First-principles data

CaFe₂Si₂ (space group I4/mmm), ε_[100] = -1%, uniaxial by HSE06 hybrid DFT (remark: doubtful) → volume 16.6 Å³/atom